First-principles data

MoPt2-type WPt2, monocrystalline with (110) top facet, current flow in the plane of that facet and normal to [1-11], zero surface specularity / r2SCAN + a Boltzmann size-effect model (remark: not checked against measurements; its bulk resistivity comes from a calculation that missed its lab check) / ρ_film (5 nm, 295 K) 36.6 micro-ohm cm / ρ_film (10 nm, 295 K) 29.4 micro-ohm cm / ρ_film (20 nm, 295 K) 25.7 micro-ohm cm
CaAg2 (space group Imma), grain-boundary-free, perfectly rough surfaces (p = 0), orientationally averaged / PBEsol + a Boltzmann size-effect model (remark: not checked against measurements; its bulk resistivity comes from a calculation that missed its lab check) / ρ_film (5 nm, 295 K) 22.0 micro-ohm cm / ρ_film (10 nm, 295 K) 15.3 micro-ohm cm / ρ_film (20 nm, 295 K) 11.5 micro-ohm cm / ρ_film (50 nm, 295 K) 9.13 micro-ohm cm
ScPtGa (space group Pnma), monocrystalline with (001) top facet, current flow in the plane of that facet and normal to [010], zero surface specularity / r2SCAN + a Boltzmann size-effect model (remark: not checked against measurements; its bulk resistivity comes from a calculation that missed its lab check) / ρ_film (5 nm, 295 K) 27.2 micro-ohm cm / ρ_film (10 nm, 295 K) 24.6 micro-ohm cm / ρ_film (20 nm, 295 K) 23.2 micro-ohm cm
tetragonal MoB, monocrystalline with (111) top facet, current flow in the plane of that facet and normal to [1-10], zero surface specularity / r2SCAN + a Boltzmann size-effect model (remark: not checked against measurements; its bulk resistivity comes from a calculation that missed its lab check) / ρ_film (5 nm, 295 K) 30.3 micro-ohm cm / ρ_film (10 nm, 295 K) 23.4 micro-ohm cm / ρ_film (20 nm, 295 K) 19.7 micro-ohm cm
LiRh3 (space group Imm2), monocrystalline with (001) top facet, current flow in the plane of that facet and normal to [100], zero surface specularity / r2SCAN + a Boltzmann size-effect model (remark: not checked against measurements; its bulk resistivity comes from a calculation that missed its lab check) / ρ_film (5 nm, 295 K) 26.6 micro-ohm cm / ρ_film (10 nm, 295 K) 22.6 micro-ohm cm / ρ_film (20 nm, 295 K) 20.5 micro-ohm cm
Nb5B6 (space group Cmmm), averaged over crystal orientations, single-crystalline, specularity p = 0, a axis shorter than b / r2SCAN + SOC + a Boltzmann size-effect model (remark: not checked against measurements; its bulk resistivity comes from a calculation that missed its lab check) / ρ_film (5 nm, 295 K) 24.8 micro-ohm cm / ρ_film (10 nm, 295 K) 18.8 micro-ohm cm / ρ_film (20 nm, 295 K) 15.5 micro-ohm cm / ρ_film (50 nm, 295 K) 13.6 micro-ohm cm